Calculated properties

formula	case	method	remark	result
scandium-doped Hf₀.₅Zr₀.₅O₂ in the polar Pca2_1 phase, Sc on 6.25% of cation sites with compensating V_O on 1.56% of O sites	(111) thin film under -1% biaxial strain, one quasirandom Hf₁₅Zr₁₅Sc₂O₆₃ supercell	r2SCAN+rVV10	not checked against measurements	average low-frequency dielectric constant at constant strain 22.0; static dielectric constant normal to the film at fixed strain 22.3; orientationally averaged ε_∞ 4.86; low-frequency dielectric constant along [100], the long axis, at constant strain 19.2; ε_22^S (static) 23.0; static dielectric tensor component ε_33 at fixed strain, with 3 along the polar axis c 23.7
tetragonal (P42/nmc) HfO2 with N on 3.12% of the anion sites and compensating vacancies on 1.56% of the O sites	clamped to the polar phase's (111) plane at +2% biaxial strain, in its own lowest orientation, Hf32O61N2 cell	r2SCAN+rVV10	this method missed its lab check; the tetragonal cell is distorted, and is tetragonal only on average	average low-frequency dielectric constant at constant strain 26.6; static ε^S_33 in the film frame, fourfold axis at ~55° to the film normal 24.6; smallest principal component of the clamped static dielectric tensor 20.0; intermediate principal value of the clamped static dielectric tensor 29.0; highest principal component of the static clamped-strain permittivity 30.8
tetragonal (P42/nmc) ZrO2 with Te on 12.5% of the cation sites	stress-free, one quasi-random Zr28Te4O64 cell	LDA	the same calculation in r2SCAN+rVV10 missed its lab check; the tetragonal cell is distorted, and is tetragonal only on average; the cell is held, and may deform if free; the atoms moved further after the cell was relaxed, which leaves some stress	average low-frequency dielectric constant at constant strain 42.0; smallest principal component of the clamped static dielectric tensor 29.1; intermediate principal value of the clamped static dielectric tensor 45.3; highest principal component of the static clamped-strain permittivity 51.8
tetragonal (P42/nmc) Hf0.5Zr0.5O2 with Y on 12.5% of the cation sites, Ce on 6.25% of the cation sites and compensating vacancies on 3.12% of the O sites	stress-free, one quasi-random Hf13Zr13Y4Ce2O62 cell	LDA	the same calculation in r2SCAN+rVV10 missed its lab check; the tetragonal cell is distorted, and is tetragonal only on average; nearer to cubic than to tetragonal	average low-frequency dielectric constant at constant strain 27.4; smallest principal component of the clamped static dielectric tensor 25.2; intermediate principal value of the clamped static dielectric tensor 28.3; highest principal component of the static clamped-strain permittivity 28.8
monoclinic (P21/c) ZrO2 with Ga on 12.5% of the cation sites and compensating vacancies on 3.12% of the O sites	clamped to the polar phase's (001) plane at 0% biaxial strain, in its own lowest orientation, one quasi-random Zr28Ga4O62 cell	r²SCAN	not checked against measurements	average low-frequency dielectric constant at constant strain 20.4; static permittivity normal to the film at fixed strain, with its long axis along the film's normal and its twofold axis in the film's plane 17.1; orientationally averaged ε_∞ 4.77; smallest principal component of the clamped static dielectric tensor 16.9; intermediate principal value of the clamped static dielectric tensor 21.3; highest principal component of the static clamped-strain permittivity 22.8
Ca+Ta co-substituted ZrO₂ with the tetragonal P42/nmc structure (cation-site fractions: 3.12% Ca, 6.25% Ta)	unstressed, disorder represented by a single Zr₂₉Ta₂CaO₆₄ quasirandom cell	LDA	the same calculation in r2SCAN+rVV10 missed its lab check	average low-frequency dielectric constant at constant strain 40.9; smallest principal component of the clamped static dielectric tensor 24.2; intermediate principal value of the clamped static dielectric tensor 46.9; highest principal component of the static clamped-strain permittivity 51.6
rutile TiO2	(111) film clamped to the lattice of SnO2, space group Cc, the ideal rutile cell's axes a ≤ b, single domain at 0 K and fixed strain	GGA-PBEsol	the same calculation in r2SCAN+rVV10 missed its lab check; the cell is polar, so this may be a frozen ferroelectric's response; undoped rutile TiO2 comes out much too soft	isotropic average of the static dielectric tensor 89.3; static out-of-plane permittivity 113; ε_s along a 59.3; static permittivity in the b direction 59.3; static dielectric constant along c 149
tungsten- and nitrogen-doped TiO₂ anatase (1 W in place of titanium and 2 N in place of oxygen in 8 formula units)	Cm symmetry, lowest in energy of the configurations tested, zero-stress cell, axes as in ideal anatase (a ≤ b), single domain at constant strain and 0 K	LDA	the same calculation in r2SCAN+rVV10 missed its lab check	isotropic average of the static dielectric tensor 43.2; ε_s along a 48.0; static permittivity in the b direction 54.0; static dielectric constant along c 27.5
anatase TiO2 with 1 Al for Ti and 1 Cl for O in 8 formula units	lowest arrangement found, stress-free, space group P1, the ideal anatase cell's axes a ≤ b, single domain at 0 K and fixed strain	r2SCAN+rVV10 with PBEsol's Born charges and ε∞	this method missed its lab check; the cell is polar, so this may be a frozen ferroelectric's response	isotropic average of the static dielectric tensor 41.8; ε_s along a 40.4; static permittivity in the b direction 55.9; static dielectric constant along c 28.9
monoclinic (P21/c) ZrO2 with Mn on 9.38% of the cation sites and compensating vacancies on 4.69% of the O sites	stress-free, one quasi-random Zr29Mn3O61 cell	r²SCAN	-	average low-frequency dielectric constant at constant strain 19.3; smallest principal component of the clamped static dielectric tensor 16.8; intermediate principal value of the clamped static dielectric tensor 20.0; highest principal component of the static clamped-strain permittivity 21.1
strontium-doped HfO₂ in the polar Pca2_1 phase, Sr on 3.12% of cation sites with compensating V_O on 1.56% of O sites	(111) thin film under +3% biaxial strain, one quasirandom Hf₃₁SrO₆₃ supercell	LDA	not checked against measurements	average low-frequency dielectric constant at constant strain 26.1; static dielectric constant normal to the film at fixed strain 25.6; orientationally averaged ε_∞ 5.08; low-frequency dielectric constant along [100], the long axis, at constant strain 22.1; ε_22^S (static) 27.6; static dielectric tensor component ε_33 at fixed strain, with 3 along the polar axis c 28.5
Zr-doped SrTiO₃ perovskite (1 Zr replacing Ti per 4 f.u.)	+2% biaxially strained (110) layer, P1 symmetry, pseudocubic setting with a ≤ b, single domain, fixed cell at 0 K	LDA	the same calculation in r2SCAN+rVV10 missed its lab check; for one orientation of the dopants; the cell is polar, so this may be a frozen ferroelectric's response; omits the quantum motion that keeps real SrTiO3 non-polar	isotropic average of the static dielectric tensor 92.8; static out-of-plane permittivity 116; ε_s along a 136; static permittivity in the b direction 91.4; static dielectric constant along c 50.6
polar orthorhombic (Pca21) ZrO2 with Be on 3.12% of the cation sites and compensating vacancies on 1.56% of the O sites	(111) film at 0% biaxial strain, one quasi-random Zr31BeO63 cell	GGA-PBEsol	not checked against measurements	average low-frequency dielectric constant at constant strain 28.9; static dielectric constant normal to the film at fixed strain 33.8; orientationally averaged ε_∞ 5.42; low-frequency dielectric constant along [100], the long axis, at constant strain 23.3; ε_22^S (static) 29.4; static dielectric tensor component ε_33 at fixed strain, with 3 along the polar axis c 33.9
(Lu, H) co-doped anatase TiO₂ (1 Lu_Ti + 1 H_i in 8 f.u.)	Cm symmetry, lowest in energy of the configurations tested, zero-stress cell, axes as in ideal anatase (a ≤ b), single domain at constant strain and 0 K	r2SCAN+rVV10 with PBEsol's Born charges and ε∞	this method missed its lab check; the cell is polar, so this may be a frozen ferroelectric's response	isotropic average of the static dielectric tensor 47.9; ε_s along a 45.4; static permittivity in the b direction 75.1; static dielectric constant along c 23.3
HfO₂ in the polar orthorhombic Pca2_1 structure with Al replacing 6.25% and Sc replacing 6.25% of the cations, charge-balanced by vacancies on 3.12% of the O sites	unstressed, disorder represented by a single Hf₂₈Al₂Sc₂O₆₂ quasirandom cell	LDA	the polar phase is strongly distorted	average low-frequency dielectric constant at constant strain 26.9; low-frequency dielectric constant along [100], the long axis, at constant strain 19.8; ε_22^S (static) 26.0; static dielectric tensor component ε_33 at fixed strain, with 3 along the polar axis c 34.9
SrTiO₃ perovskite	(111) film biaxially strained by -2%, P-1 structure, pseudo-cubic cell with a ≤ b ≤ c, single domain, clamped at constant strain, 0 K	r2SCAN+rVV10 with PBEsol's Born charges and ε∞	this method missed its lab check; functionals disagree over twofold along one direction; omits the quantum motion that keeps real SrTiO3 non-polar	isotropic average of the static dielectric tensor 292; static out-of-plane permittivity 454; ε_s along a 304; static permittivity in the b direction 297; static dielectric constant along c 276